DFT results

Task: estimate the r2SCAN meta-GGA result for F at the Σ7 (321)[-111] symmetric tilt grain boundary in bcc Mo (most stable site, one solute atom per 0.93 nm²).
Answer: shortest F-Mo distance from the solute 2.15 Å, F solute charge from Bader analysis -0.82 e and F solute Voronoi volume 13.3 Å^3